Computed values

monoclinic thallium nitrite in C2/c by G0W0 with spin-orbit coupling → theoretical band gap 4.6 eV
Mn3TeCl4 in P3m1 by r2SCAN+U+rVV10 (remark: the magnetic order is undecided) → largest atomic moment 4.54 μB, magnetisation 0.31 T, lead of parallel spins over the best other order -43 meV per magnetic atom
hexagonal scandium osmium silicide Sc2Os3Si in P63/mmc by DFT (r2SCAN) → theoretical band gap 0.0 eV
cubic beryllium telluride in F-43m by hybrid DFT (HSE06) → theoretical band gap 2.7 eV [observed: band gap = 2.8 eV (zinc blende, 300 K, indirect, optical reflection)]
orthorhombic Cs2MgI2Br2 in Pnma by r2SCAN+rVV10 → formation energy -1.7 eV per atom
monoclinic lithium beryllium hydride LiBe5H11 in P21/c by DFT (r2SCAN) → formation energy -0.1 eV per atom
orthorhombic barium calcium manganese oxide BaCaMn2O6 in C2221 by r2SCAN+U → net magnetic moment 0.0 μB per atom
orthorhombic tantalum osmium phosphide TaOsP in Pnma, compare: mixture by BEEF-vdW → formation energy in BEEF-vdW -0.543 eV per atom, spread of the formation energy over BEEF-vdW's ensemble 0.170 eV per atom, spread of the energy above the mixture of its competing phases 96 meV per atom, share of the ensemble in which it lies below the mixture of its competing phases 24 %
monoclinic K2Ag(SeO4)2 in C2/m by DFT (r2SCAN) → theoretical band gap 0.9 eV
ferroelectric cesium dihydrogen arsenate by DFT (PBE) → net magnetic moment 0.0 μB per atom
tetragonal La2MnCo6 intermetallic in I41/amd by DFT (PBE) → largest atomic moment 3.81 μB, magnetisation 0.91 T, size of the spin polarisation at Fermi level 81 %, lead of parallel spins over the best other order 35 meV per magnetic atom
cubic ytterbium nickel oxide Yb2Ni2O7 in Fd-3m by r2SCAN+U → theoretical band gap 0.2 eV